4H-silicon carbide, Ge_C defect, 4H structure, h site of the C sublattice, charge-neutral defect / HSE06 / germanium–silicon distance for the 3 closest silicon neighbors: 2.15 Å / harmonic germanium–silicon stretch constant for the 3 closest silicon atoms: 18.8 eV/Å² / Ge–Si distance (4th nearest Si atom): 2.17 Å / spring constant along the line from germanium to the 4th closest silicon atom: 17.0 eV/Å²